Computed values

At the hybrid DFT (HSE06) level, a neutral hafnium-site vacancy (next to 6 N) in CHfNNb in P3m1 (periodic cell with 32 atoms) shows a density of states within about 0.4 eV of the Fermi energy of 0.271 states/eV per atom.
According to r²SCAN+rVV10, neutral nickel on the platinum site (4-fold site) in Ga₄La₂NiPt₃ in P4̄m2 (periodic cell with 30 atoms) has a density of states within about 0.4 eV of the Fermi energy of 0.658 states/eV per atom.